According to r2SCAN molecular dynamics, the recoil ejection of O from the surface of α-cristobalite SiO2(101) with 4.9 Si-CH3 per nm² (O sitting 2.45 Å below the top atom, 2-fold coordinated to substrate Si, one run after a 11.92 eV kick straight out along the normal, lateral cell area 1.63 nm², 0 K) has a greatest force pulling the O back of 7.66 eV/Å, a rise of the O at the greatest force of 0.98 Å, an angle of its flight from the normal (as the O comes clear) of 18 degrees, a kinetic energy of its lateral motion (as the O comes clear) of 0.03 eV, a kinetic energy of the slab (as the O comes clear) of 1.56 eV and a largest displacement in the slab (as the O comes clear) of 2.05 Å.